Computed values

* RuAl (CsCl prototype), Σ3 (111)[1-10] symmetric tilt grain boundary, Ta on Ru site, Ru substitutional site, 2.6 Å off the boundary plane, 1 solute/0.62 nm²: DFT-r2SCAN (remark: not checked against measurements) segregation energy relative to a substitutional site in bulk RuAl (negative = favorable segregation) -0.34 eV